r²SCAN run on MgVRh2 (P4/mmm, tetragonal) finished: E_f = -0.49 eV per atom
optB88-vdW run on ZrInZn2 (P4/mmm, tetragonal) (remark: doubtful) finished: average Fermi velocity = 5.811 10⁵ m/s
PET-MAD-S 1.6 (machine-learned potential) run on Ba2MgCrO6 (Fm-3m, cubic) finished: lowest q = 0 optical phonon frequency ν_opt (minus sign if imaginary) = 133.8 cm⁻¹
PET-OMat-S (machine-learned potential) run on K2GeSeTe (P21/m) finished: E_f = -0.77 eV per atom
MACE-MPA-0 (machine-learned potential) run on Sr2Sb2O7 (Imma, orthorhombic) finished: E_f = -2.30 eV per atom
SevenNet-l3i5 (machine-learned potential) run on NbPtAl2 (P4/mmm, tetragonal), under uniaxial strain of +0.75% in the [001] direction finished: atomic volume = 15.7 A^3/atom
r²SCAN run on Rb2SnCl2I4 (C2/m, monoclinic) finished: ρ_calc = 4.060 g cm⁻³, mean nearest-neighbor separation = 2.853 Å, lattice parameter a = 13.37 Å, length of lattice vector b = 8.172 Å, lattice parameter c = 8.258 Å, lattice angle β of the conventional cell = 128.1 °
BLYP run on Y2O2Te (I4/mmm, tetragonal), -0.8% biaxial strain parallel to (110) finished: theoretical band gap Eg = 1.28 eV
PBEsol+SOC run on OsPdBi (F-43m, cubic) finished: K0 = 149 GPa
r²SCAN run on Ba2HfZrO6 (Fm-3m, cubic), (001)-plane biaxial strain: -3%, cell clamped out of plane finished: theoretical band gap Eg = 3.97 eV
SCAN+rVV10 run on HfTiSe4 (Pmn21, orthorhombic), in the unit cell of HfTiS4 finished: DOS within ~0.4 eV of EF = 0.229 states/eV per atom
SOGGA11 run on TiSi2C3 (P63mc, hexagonal) finished: Debye temperature from elastic constants = 590.1 K
rVV10 run on AlSiS3 (P-31m, trigonal), in the unit cell of InSiS3 finished: lowest q = 0 optical phonon frequency ν_opt (minus sign if imaginary) = 116.0 cm⁻¹
AM05 run on Mg4ScAg (P4/mmm, tetragonal) finished: lowest q = 0 optical phonon frequency ν_opt (minus sign if imaginary) = 83.64 cm⁻¹
GGA-PBEsol run on KY2NbO6 (C2/m, monoclinic) finished: lowest q = 0 optical phonon frequency ν_opt (minus sign if imaginary) = 97.91 cm⁻¹, ε∞ (isotropic average) = 4.150, long-wavelength index of refraction (isotropic average) = 2.037
r²SCAN run on In4Al2NSbAs4 (Pm), +0.5% uniaxial strain along [100] finished: lowest q = 0 optical phonon frequency ν_opt (minus sign if imaginary) = 36.31 cm⁻¹